{"formula": "LaPdPt2Ga2", "sg": "P-3m1", "xc": "DFT (r2SCAN)", "occupation n_5d per Pt atom": 8.9, "normalized first moment of the occupied Pt 5d projected density of states about E_F [eV]": -3.68, "occupation n_4s per Ga atom": 1.2, "normalized first moment of the occupied Ga 4s projected density of states about E_F [eV]": -7.05, "occupation n_4p per Ga atom": 2.1, "normalized first moment of the occupied Ga 4p projected density of states about E_F [eV]": -3.70}
{"formula": "Ni4PtZn3", "sg": "Pmma", "xc": "DFT (r2SCAN)", "occupation n_3d per Ni atom": 9.0, "normalized first moment of the occupied Ni 3d projected density of states about E_F [eV]": -1.63, "occupation n_5d per Pt atom": 9.2, "normalized first moment of the occupied Pt 5d projected density of states about E_F [eV]": -3.75, "occupation n_3d per Zn atom": 10, "normalized first moment of the occupied Zn 3d projected density of states about E_F [eV]": -7.40}
{"formula": "TiNbCu2Si4", "sg": "P4mm", "xc": "DFT (r2SCAN)", "occupation n_3d per Ti atom": 3.2, "normalized first moment of the occupied Ti 3d projected density of states about E_F [eV]": -2.00, "occupation n_4d per Nb atom": 4.6, "normalized first moment of the occupied Nb 4d projected density of states about E_F [eV]": -2.78, "occupation n_3d per Cu atom": 9.7, "normalized first moment of the occupied Cu 3d projected density of states about E_F [eV]": -3.81}
{"formula": "Sc4Ge3", "sg": "I-43d", "xc": "DFT (r2SCAN)", "occupation n_3d per Sc atom": 1.8, "normalized first moment of the occupied Sc 3d projected density of states about E_F [eV]": -2.09, "occupation n_4s per Ge atom": 1.4, "normalized first moment of the occupied Ge 4s projected density of states about E_F [eV]": -8.67, "occupation n_4p per Ge atom": 3.4, "normalized first moment of the occupied Ge 4p projected density of states about E_F [eV]": -2.44}
{"formula": "RhGeSb", "sg": "P21/c", "xc": "DFT (r2SCAN)", "occupation n_5s per Sb atom": 1.7, "normalized first moment of the occupied Sb 5s projected density of states about E_F [eV]": -9.15, "occupation n_5p per Sb atom": 3.1, "normalized first moment of the occupied Sb 5p projected density of states about E_F [eV]": -2.97}
{"formula": "1T-TaS2", "sg": "P-3m1", "xc": "r2SCAN+rVV10", "occupation n_5d per Ta atom": 3.8, "occupation n_3p per S atom": 4.4, "normalized first moment of the occupied S 3p projected density of states about E_F [eV]": -4.15}
{"formula": "ZnMnGa4Se8", "sg": "P-4", "xc": "r2SCAN+rVV10", "occupation n_3d per Zn atom": 10, "barycentre of the filled part of the Zn 3d band referenced to the valence band edge E_v [eV]": -6.44, "occupation n_3d per Mn atom": 5.3, "barycentre of the filled part of the Mn 3d band referenced to the valence band edge E_v [eV]": -2.51, "occupation n_4s per Ga atom": 1.0, "barycentre of the filled part of the Ga 4s band referenced to the valence band edge E_v [eV]": -7.14}
{"formula": "BaSrZn2", "sg": "Pmc21", "xc": "DFT (r2SCAN)", "occupation n_5p per Ba atom": 6.0, "normalized first moment of the occupied Ba 5p projected density of states about E_F [eV]": -14.31, "occupation n_3d per Zn atom": 10, "normalized first moment of the occupied Zn 3d projected density of states about E_F [eV]": -7.28}
{"formula": "Y5Ni2Te2", "sg": "Cmcm", "xc": "r2SCAN+rVV10", "occupation n_4d per Y atom": 2.1, "normalized first moment of the occupied Y 4d projected density of states about E_F [eV]": -2.09, "occupation n_3d per Ni atom": 8.8, "normalized first moment of the occupied Ni 3d projected density of states about E_F [eV]": -2.13, "occupation n_5s per Te atom": 1.7, "normalized first moment of the occupied Te 5s projected density of states about E_F [eV]": -12.41}
{"formula": "C14H15N5S2", "sg": "P-1", "xc": "r2SCAN+rVV10", "occupation n_2p per C atom": 2.7, "barycentre of the filled part of the C 2p band referenced to the valence band edge E_v [eV]": -5.21, "occupation n_1s per H atom": 0.6, "barycentre of the filled part of the H 1s band referenced to the valence band edge E_v [eV]": -6.14, "occupation n_2p per N atom": 3.4, "barycentre of the filled part of the N 2p band referenced to the valence band edge E_v [eV]": -4.90}
{"formula": "Ti2TaBi", "sg": "P4/mmm", "xc": "DFT (r2SCAN)", "occupation n_6p per Bi atom": 3.6, "normalized first moment of the occupied Bi 6p projected density of states about E_F [eV]": -3.91}
{"formula": "Ce3Pb5Sn2", "sg": "Cmmm", "xc": "DFT (r2SCAN)", "occupation n_6p per Pb atom": 2.3, "normalized first moment of the occupied Pb 6p projected density of states about E_F [eV]": -2.24, "occupation n_5s per Sn atom": 1.4, "normalized first moment of the occupied Sn 5s projected density of states about E_F [eV]": -7.06, "occupation n_5p per Sn atom": 2.6, "normalized first moment of the occupied Sn 5p projected density of states about E_F [eV]": -2.07}
{"formula": "In2TiF8", "sg": "C2/m", "xc": "r2SCAN+U+rVV10", "occupation n_2p per F atom": 5.5, "barycentre of the filled part of the F 2p band referenced to the valence band edge E_v [eV]": -4.05}
{"formula": "CaAuGaAl2", "sg": "I4mm", "xc": "DFT (r2SCAN)", "occupation n_3p per Al atom": 2.3, "normalized first moment of the occupied Al 3p projected density of states about E_F [eV]": -3.61}
{"formula": "K", "sg": "Cmcm", "xc": "DFT (r2SCAN)", "occupation n_3p per K atom": 6.0, "normalized first moment of the occupied K 3p projected density of states about E_F [eV]": -16.32}
{"formula": "Bi3AsTe2", "sg": "C2/c", "xc": "r2SCAN+rVV10", "occupation n_4p per As atom": 3.5, "normalized first moment of the occupied As 4p projected density of states about E_F [eV]": -3.09, "occupation n_5s per Te atom": 1.9, "normalized first moment of the occupied Te 5s projected density of states about E_F [eV]": -11.63, "occupation n_5p per Te atom": 4.3, "normalized first moment of the occupied Te 5p projected density of states about E_F [eV]": -3.26}
{"formula": "Y4PdCu3", "sg": "Pmm2", "xc": "DFT (r2SCAN)", "occupation n_4d per Y atom": 2.1, "normalized first moment of the occupied Y 4d projected density of states about E_F [eV]": -1.97, "occupation n_4d per Pd atom": 9.3, "normalized first moment of the occupied Pd 4d projected density of states about E_F [eV]": -3.63, "occupation n_3d per Cu atom": 9.7, "normalized first moment of the occupied Cu 3d projected density of states about E_F [eV]": -3.36}
{"formula": "YPdAl", "sg": "Pbcm", "xc": "DFT (r2SCAN)", "occupation n_4d per Y atom": 2.0, "normalized first moment of the occupied Y 4d projected density of states about E_F [eV]": -2.16, "occupation n_4d per Pd atom": 9.3, "normalized first moment of the occupied Pd 4d projected density of states about E_F [eV]": -3.75, "occupation n_3p per Al atom": 2.3, "normalized first moment of the occupied Al 3p projected density of states about E_F [eV]": -2.87}
{"formula": "KInGe2O6", "sg": "C2/c", "xc": "DFT (r2SCAN)", "occupation n_4s per Ge atom": 0.5, "barycentre of the filled part of the Ge 4s band referenced to the valence band edge E_v [eV]": -7.01, "occupation n_4p per Ge atom": 1.0, "barycentre of the filled part of the Ge 4p band referenced to the valence band edge E_v [eV]": -3.73, "occupation n_2p per O atom": 5.0, "barycentre of the filled part of the O 2p band referenced to the valence band edge E_v [eV]": -1.95}
{"formula": "Ba5Sb2O10", "sg": "Cmc2_1", "xc": "DFT (r2SCAN)", "occupation n_2p per O atom": 5.2, "barycentre of the filled part of the O 2p band referenced to the valence band edge E_v [eV]": -2.13}
{"formula": "Na2FeSn(PO4)3", "sg": "C2", "xc": "r2SCAN+U", "occupation n_3p per P atom": 1.0, "barycentre of the filled part of the P 3p band referenced to the valence band edge E_v [eV]": -5.11, "occupation n_2p per O atom": 5.1, "barycentre of the filled part of the O 2p band referenced to the valence band edge E_v [eV]": -2.83}
{"formula": "Ag3Hf3S8", "sg": "R-3m", "xc": "DFT (r2SCAN)", "occupation n_4d per Ag atom": 9.7, "normalized first moment of the occupied Ag 4d projected density of states about E_F [eV]": -3.54, "occupation n_5d per Hf atom": 2.6, "occupation n_3p per S atom": 4.7, "normalized first moment of the occupied S 3p projected density of states about E_F [eV]": -3.17}
{"formula": "Ca3Ir2Si3", "sg": "Cmcm", "xc": "DFT (r2SCAN)", "occupation n_5d per Ir atom": 8.3, "normalized first moment of the occupied Ir 5d projected density of states about E_F [eV]": -3.10, "occupation n_3p per Si atom": 3.2, "normalized first moment of the occupied Si 3p projected density of states about E_F [eV]": -2.94}
{"formula": "NdCo3Ga2", "sg": "P6/mmm", "xc": "DFT (r2SCAN)", "occupation n_5d per Nd atom": 2.4, "normalized first moment of the occupied Nd 5d projected density of states about E_F [eV]": -2.74, "occupation n_3d per Co atom": 7.8, "normalized first moment of the occupied Co 3d projected density of states about E_F [eV]": -2.31, "occupation n_4s per Ga atom": 1.1, "normalized first moment of the occupied Ga 4s projected density of states about E_F [eV]": -7.24}
{"formula": "Sm2(CN2)3", "sg": "C2/m", "xc": "DFT (r2SCAN)", "occupation n_5d per Sm atom": 1.3, "barycentre of the filled part of the Sm 5d band referenced to the valence band edge E_v [eV]": -3.94, "occupation n_2p per C atom": 1.9, "barycentre of the filled part of the C 2p band referenced to the valence band edge E_v [eV]": -4.90, "occupation n_2p per N atom": 3.9, "barycentre of the filled part of the N 2p band referenced to the valence band edge E_v [eV]": -3.40}
{"formula": "EuNiIO6", "sg": "P312", "xc": "DFT (r2SCAN)", "occupation n_5p per I atom": 1.4, "normalized first moment of the occupied I 5p projected density of states about E_F [eV]": -7.26, "occupation n_2p per O atom": 4.9, "normalized first moment of the occupied O 2p projected density of states about E_F [eV]": -3.63}
{"formula": "NdP5", "sg": "P2_1/m", "xc": "DFT (r2SCAN)", "occupation n_5d per Nd atom": 1.9, "barycentre of the filled part of the Nd 5d band referenced to the valence band edge E_v [eV]": -2.89, "occupation n_3p per P atom": 3.5, "barycentre of the filled part of the P 3p band referenced to the valence band edge E_v [eV]": -3.90}
{"formula": "CaSc2MoO6", "sg": "P1", "xc": "r2SCAN+U", "occupation n_3d per Sc atom": 1.2, "barycentre of the filled part of the Sc 3d band referenced to the valence band edge E_v [eV]": -3.73, "occupation n_4d per Mo atom": 3.7, "barycentre of the filled part of the Mo 4d band referenced to the valence band edge E_v [eV]": -3.55, "occupation n_2p per O atom": 5.0, "barycentre of the filled part of the O 2p band referenced to the valence band edge E_v [eV]": -3.27}
{"formula": "ScRhPt6", "sg": "P4/mmm", "xc": "DFT (r2SCAN)", "occupation n_3d per Sc atom": 1.8, "normalized first moment of the occupied Sc 3d projected density of states about E_F [eV]": -3.20, "occupation n_4d per Rh atom": 8.2, "normalized first moment of the occupied Rh 4d projected density of states about E_F [eV]": -2.53, "occupation n_5d per Pt atom": 8.9, "normalized first moment of the occupied Pt 5d projected density of states about E_F [eV]": -3.48}
{"formula": "C9H3Cl2NO2S", "sg": "C2/c", "xc": "r2SCAN+rVV10", "occupation n_2p per C atom": 2.4, "barycentre of the filled part of the C 2p band referenced to the valence band edge E_v [eV]": -5.55, "occupation n_1s per H atom": 0.6, "barycentre of the filled part of the H 1s band referenced to the valence band edge E_v [eV]": -6.76, "occupation n_2p per O atom": 4.0, "barycentre of the filled part of the O 2p band referenced to the valence band edge E_v [eV]": -5.88}
{"formula": "weberite-type Ba2U2O7", "xc": "r2SCAN+U", "occupation n_2p per O atom": 4.8, "barycentre of the filled part of the O 2p band referenced to the valence band edge E_v [eV]": -2.95}
{"formula": "Y2Pt3AgAl4", "sg": "P-4m2", "xc": "DFT (r2SCAN)", "occupation n_3p per Al atom": 2.3, "normalized first moment of the occupied Al 3p projected density of states about E_F [eV]": -3.27}